DFT results

According to HISS, ordered ZnGa0.5Al0.5 (space group C2/m, monoclinic) (at 16 GPa) has a density of states within about 0.2 eV of the Fermi energy of 0.240 states/eV per atom and an average electron speed at the Fermi level of 15.88 10⁵ m/s.